{"formula": "β-Si3N4(0001) with 6.0 NH2 and 6.0 NH per nm²", "case": "band of the antisymmetric C-H stretch of CH3 bonded to N (the lower in wavenumber of 2 such; 2 modes per cell) at the reacting site after the step N-H* + Hf(NEtMe)4 → N-Hf(NEtMe)3* + HNEtMe, 1.5 nm² cell", "xc": "r2SCAN+rVV10", "remark": "such values missed their lab check in r2SCAN+rVV10; the product may have lower forms", "harmonic frequency ω of the band's lowest-frequency mode [cm-1]": 2942, "ν̃_harm of the band's highest-wavenumber component [cm-1]": 2970, "harmonic vibrational wavenumber for light polarised along the surface normal [cm-1]": 2943, "harmonic wavenumber for an electric field parallel to the surface [cm-1]": 2967}